First-principles data

Crystal; Space group; experimental value; Functional; Static dielectric constant
Li2ZrTeO6; R3, No. 146; -; PBE0; 20.2
GaAl2Sb3; Cc; -; r2SCANh; 12.1
Y3CoO6; Cmc21, No. 36; -; r2SCAN, with HSE06's ε∞; 14.6
Nd2Zr2O7; Fd-3m; static permittivity 23.4 (ceramic); r2SCAN meta-GGA; 33.4